| formula | symmetry | case | method | remark | result |
|---|---|---|---|---|---|
| intermediate 2 of the aqueous Si(NH2)2F-NHSiH3 + H2F3⁻ reaction (silicon nitride cluster model, Si–N cleavage) | - | 3 further explicit waters, etchant at 1 mol/L, associative path; at this point: adduct | B3LYP-D4/C-PCM | - | Si-N distance (bond to the leaving group) 1.704 Å |
| CHCHCHCHCHC on Rh(111) | - | - | rev-vdW-DF2 | this method missed its lab check | formation energy (against CH4(g) and H2(g)) 5.13 eV |
| solid Zn(tmeda)(C8H4F3O2S)2 (C8H4F3O2S has SMILES O=C(C=C([O-])C(F)(F)F)c1cccs1) | - | crystal of discrete molecules packed in P21/c, 4 f.u. in the primitive cell | PBE0-D4//rev-vdW-DF2 | the same calculation in rev-vdW-DF2 missed its lab check on differences between like compounds; melting and decomposition are ignored; this method overstates metal-organics' vapor pressures, on average over tenfold; a very soft mode may overstate the entropy and pressure | log10 of the vapor pressure in Pa (25 °C) -4.8; log10 of the vapor pressure in Pa (150 °C) 2.3; log10 of the vapor pressure in Pa (200 °C) 4.0; log10 of the vapor pressure in Pa (250 °C) 5.4; sublimation temperature at a vapor pressure of 1 Torr 420 K |
| monoclinic gallia | - | Pb_{Ga} defect, at the 4i position with 6 O nearest neighbours at 2.00 Å on average | HSE06 hybrid DFT | - | distance from the Pb atom to its nearest neighbour, O (charge +1) 2.09 Å; displacement of the Pb atom from the lattice site (charge +1) 0.05 Å; distance from the Pb atom to its nearest neighbour, O (charge -1) 2.28 Å; displacement of the Pb atom from the lattice site (charge -1) 0.26 Å |
| 2H-WSe2 | P63/mmc | vacancy of Se next to a vacancy of W, 2H polytype, at the measured lattice, charge 0, atom: Se with 3 W at 2.45 to 2.56 Å, 3.2 Å from the defect | r2SCAN ΔSCF | such values missed their lab check, which had only other elements | core-level Se 3d binding-energy shift (relative to the perfect crystal) 0.23 eV; initial-state part of the Se 3d shift (relative to the perfect crystal) 0.27 eV; final-state (screening) part of the Se 3d shift (relative to the perfect crystal) -0.04 eV |
| ZrCl4 adsorbed on Si(100)-(2×1), with one H on each dimer atom | - | coverage 0.85 per nm², intact | RPBE-D3//r2SCAN+rVV10 | not checked against measurements | adsorption energy (negative if bound) -0.44 eV |
| the reaction AlH(N(CH3)3)* → Al(N(CH3)3)* + H* on Al-terminated Al3Ta(110) | - | - | harmonic transition-state theory on RPBE//rev-vdW-DF2 | the saddle has no imaginary mode on a rigid slab | log10 of the forward rate constant in s⁻¹ (200 °C) 8.4; log10 of the forward rate constant in s⁻¹ (300 °C) 9.2; log10 of the forward rate constant in s⁻¹ (400 °C) 9.7; log10 of the backward rate constant in s⁻¹ (300 °C, per site at unit coverages) 10.5 |
| disilicon dinitride oxide | Cmc21, #36 | Cu_{Si} defect, charge 0, spin 3/2, about C1 symmetry, nucleus: N with 2 Si at 1.68 to 1.69 Å and 1 Cu at 1.87 Å, 1.87 Å from the atom with the most spin | HSE06 hybrid DFT | - | principal ¹⁴N hyperfine value (smallest in size) 2.83 MHz; principal ¹⁴N hyperfine value (middle in size) 3.57 MHz; principal ¹⁴N hyperfine value (largest in size) 16.6 MHz; core-polarization part of the isotropic ¹⁴N hyperfine coupling -4.57 MHz |
| clean AlN(10-10) | - | surface Al atom (bonded to 3 N, and to O of the adsorbate; level with the adsorbate-free surface's top heavy atom) beside intact adsorbed acetic acid, at a coverage of 1.08/nm² | PBEsol ΔSCF on r2SCAN+rVV10 geometries | its lab check passed, but had no case like this; its calibration, in a metal, may not carry over; at best metastable, as a reacted form is lower | core-level Al 2p3/2 binding energy (from the vacuum level of the adsorbate-free surface, calibrated to one measured line) 77.97 eV |
| gaseous Mo(CO)2(NO) | - | name: dicarbonyl(nitrosyl)molybdenum | r2SCAN-D4//ωB97X-D3(BJ) | not checked against measurements; the double hybrid and the other functionals disagree | vertical ionization energy 7.21 eV; adiabatic electron affinity 1.72 eV; anion vertical detachment energy 2.01 eV |
| the gas-phase reaction RuO4 → RuO3 + O | - | - | a collision-limit estimate on PBE0-D3(BJ) with Lindemann falloff | not checked against measurements; the products need a change of spin | log10 of an upper bound on the rate constant in s⁻¹ (300 °C, in 100 Pa of N2) -18.4 |
| methylated a-SiO2 representing SiOCH, with surface densities of 2.8 nm⁻² for Si-CH3 and 1.4 nm⁻² for OH | - | reaction O-H* + SiMe2(tBu)(NMe2) → O-SiMe2(tBu)* + HNMe2 (SiMe2(tBu)(NMe2) = (tert-butyl)(dimethylamino)dimethylsilane), 1.45 nm² supercell | r2SCAN+rVV10 | this method missed its lab check on barriers; one patch of a glass that a learned potential made; the slab may have a lower form | activation barrier (from the adsorbed state) 0.58 eV; transition-state energy (relative to the separated reactants) -0.27 eV |
| gas-phase dissociative ionization e⁻ + MoCpH(CO) → MoCp(CO) + H⁺ + 2 e⁻ | - | - | PBE0-D3(BJ)//ωB97X-D3(BJ) | not checked against measurements; a ground state's spin is unsure | thermochemical threshold energy at 0 K 16.23 eV |
| ScF3(100) slab at its fivefold-coordinated site | - | reaction Sc(acac)3* → Sc vacancy + Sc(acac)3(g) at a top Sc atom (originally bonded to 5 F), 1.62 nm² surface cell | HSE06-D3(BJ)//r2SCAN+rVV10 | not checked against measurements; a state may be metastable; includes a rearrangement of the surface; the vacancy's form may be peculiar to r2SCAN+rVV10 | desorption energy of the etch product 3.02 eV |
| substitutional H on the O site in the TiN(111)/m-HfO2(001)/TiN(111) metal–insulator–metal stack | - | site coordinated to 2 Hf and 1 Ti, 2.0 Å from the electrode's surface plane at interface 1, 6.3×10¹³ cm⁻² | LAK | one site in one model; not checked against measurements | formation energy at the electrode's Fermi level (against H2 molecules and O2 molecules) 4.93 eV |
| clean (010) face of orthorhombic NiSi (Pnma, shortest axis b) | - | surface Si atom (bonded to 4 Ni and Si, and to O of the adsorbate; 0.1 Å above the adsorbate-free surface's top heavy atom) beside intact adsorbed SiMe3(OMe), at a coverage of 0.89/nm² | PBEsol ΔSCF on r2SCAN+rVV10 geometries | its lab check passed, but had no case like this; the thin slab distorts; the surface is metastable, as it has a lower form | core-level Si 2p3/2 binding energy (from the Fermi level, calibrated to one measured line) 100.25 eV; core-level Si 2p3/2 binding-energy shift (relative to the substrate's own line) 0.49 eV |